barium hexathiohypodiphosphate (Ba$_{2}$P$_{2}$S$_{6}$) (P2$_{1}$/c) by r2SCAN+rVV10 -> shear modulus 15 GPa, modulus of elasticity 37 GPa
InZr$_{3}$N$_{2}$ (P6$_{3}$/mmc) by DFT (r2SCAN) -> shear modulus 103 GPa, modulus of elasticity 258 GPa
BeAl$_{2}$SiN$_{4}$ (I$\bar{4}$2m) by DFT (r2SCAN) -> shear modulus 149 GPa, modulus of elasticity 365 GPa
Ba4Nb3O10 (I4/mmm) by DFT (r2SCAN) -> shear modulus 74 GPa, modulus of elasticity 190 GPa
Mn3Co3Ga2 (Pmmm) by DFT (r2SCAN) -> shear modulus 58 GPa, modulus of elasticity 146 GPa
Li$_{4}$FeNbW$_{2}$O$_{12}$ (P1) by DFT (r2SCAN) -> shear modulus 71 GPa, modulus of elasticity 177 GPa
CaZn$_{11}$ (I4$_{1}$/amd) by DFT (PBEsol) -> shear modulus 52 GPa, modulus of elasticity 130 GPa
Sc3Sn (P63/mmc) by DFT (r2SCAN) -> shear modulus 42 GPa, modulus of elasticity 105 GPa
Mg$_{3}$Pd$_{3}$Zn$_{2}$ (Immm) by r2SCAN+rVV10 -> shear modulus 45 GPa, modulus of elasticity 119 GPa
Cs$_{3}$YTe$_{3}$ (C2/m) by DFT (r2SCAN) -> shear modulus 4 GPa, modulus of elasticity 11 GPa
RbLiPbF$_{6}$ (P$\bar{3}$1c) by r2SCAN+rVV10 -> shear modulus 12 GPa, modulus of elasticity 31 GPa
SiSeS (P2$_{1}$/c) by r2SCAN+rVV10 -> shear modulus 11 GPa, modulus of elasticity 28 GPa
AgGa$_{15}$Se$_{40}$ (P1) by r2SCAN+rVV10 -> shear modulus 13 GPa, modulus of elasticity 32 GPa
InTe$_{2}$ (C2/m) by r2SCAN+rVV10 -> shear modulus 12 GPa, modulus of elasticity 32 GPa
LaMn$_{2}$Ge$_{2}$ (I4/mmm) by DFT (r2SCAN) -> shear modulus 56 GPa, modulus of elasticity 137 GPa
RbNb$_{4}$O$_{6}$ (P4/mmm) by DFT (r2SCAN) -> shear modulus 113 GPa, modulus of elasticity 284 GPa